Formula & Space group & Case & Method & Result \\
\hline
Zn₃Ni₂Y & P6/mmm, no. 191 & Lu substituting for Y, 1 out of 6 & OFR2 & density of states N(E) averaged over approximately EF ± 0.4 eV 0.591 states/eV per atom \\
MnMo₂Ti & F-43m, no. 216 & - & mBEEF & density of states N(E) averaged over approximately EF ± 0.4 eV 0.754 states/eV per atom \\
Pd₂Nb₃ & I4/mmm, no. 139 & neutral Pd vacancy defect, 25-atom supercell & hybrid DFT (HSE06) & density of states N(E) averaged over approximately EF ± 0.4 eV 0.644 states/eV per atom \\
Mg5Pt6Al & Immm & Fe substituting for Pt (13-fold site), 1 in 12 & rMS-RPBEl & density of states N(E) averaged over approximately EF ± 0.4 eV 0.298 states/eV per atom; spin polarization ratio near the Fermi energy -21.15 %; M_tot per cell 2.206 μ_B; max. atomic spin moment ms 2.397 μ_B \\